Computed values

formula & space group & system & method & remark & result \\
\hline
CaFeIrP$_2$ (calcium iron iridium phosphide) & I$\bar{4}$m2, No. 119 & - & LDA & - & N(E) within ~0.4 eV of E$_F$ 0.484 states/eV per atom \\
ordered HfS$_{1.4}$Se$_{0.6}$ & Cm, No. 8 & two-dimensional crystal, 1-layer & HISS & - & theoretical smallest direct gap 2.157 eV; direction-averaged hole mass m$_h$ (harmonic mean) 0.263 m_e \\
ordered Al$_2$Te$_{1.5}$S$_{1.5}$ & Cm, No. 8 & - & PBEsol & doubtful & effective mass of electrons 0.43 m_e \\
WMo$_2$Ge$_6$ (tungsten molybdenum germanide) & Fmmm, No. 69 & (100) surface, t$_{film}$ = 9.3 Å & r²SCAN & - & specific surface energy 1.83 J m⁻² \\
BaSnO3 & Imma & Rb substituting for Ba, 1 in 6 & optB88-vdW & doubtful: it includes the strain energy of another functional's geometry & substitution energy E$_{sub}$ 4.66 eV \\
ordered Hg$_{0.5}$Zn$_{0.5}$S & R3m, No. 160 & neutral zinc-on-mercury antisite defect ($\mathrm{Zn_{Hg}}$), 28-atom supercell, elemental reference states & PBEsol & - & defect formation energy -1.39 eV \\
Pb4STe3 & P-1 & - & mBJ & doubtful & effective mass of electrons 0.18 m_e \\
Mg-Ag-Sn compound MgAgSn & I4/mmm, No. 139 & - & r2SCAN+SOC & - & N(E) within ~0.4 eV of E$_F$ 0.346 states/eV per atom \\
ordered PdIn$_{0.75}$Al$_{0.25}$ & P4/mmm, No. 123 & (110) surface, t$_{film}$ = 6.6 Å & r²SCAN & - & specific surface energy 1.00 J m⁻² \\
Sr$_2$RuNiSi$_2$ (strontium ruthenium nickel silicide) & P$\bar{4}$m2, No. 115 & - & r²SCAN & - & N(E) within ~0.4 eV of E$_F$ 0.502 states/eV per atom; Hill shear modulus 30.03 GPa; modulus of elasticity (Hill average) 71.59 GPa; single-crystal elastic constant C11 125.9 GPa; single-crystal elastic constant C12 30.11 GPa; single-crystal elastic constant C13 19.05 GPa \\
CdSnAt$_4$ & P2$_1$/m, No. 11 & - & r2SCAN+rVV10 & - & volume per atom 40.8 A^3/atom \\
Sc$_2$InSe (scandium indium selenide) & R$\bar{3}$m, No. 166 & (11$\bar{2}$0) surface, t$_{film}$ = 3.6 Å & HISS & - & N(E) within ~0.2 eV of E$_F$ 0.511 states/eV per atom \\
In$_3$Se$_4$ (indium selenide) & C2/m, No. 12 & (110) surface, t$_{film}$ = 7.6 Å & SCAN+rVV10 & doubtful & work function 4.47 eV \\
Mg2Au9 & C2/m & (001) surface, 18.7 Å film & PBEsol & - & specific surface energy 1.28 J m⁻² \\
Sn4SiGe3 & Pmm2 & - & r²SCAN & - & cell parameter a 4.288 angstrom; b-axis lattice constant 4.302 angstrom; cell parameter along the c axis 12.28 angstrom \\
CsKPdH$_4$ (cesium potassium palladium hydride) & I$\bar{4}$m2, No. 119 & (100) surface, t$_{film}$ = 6.1 Å & r²SCAN & - & EA 1.11 eV \\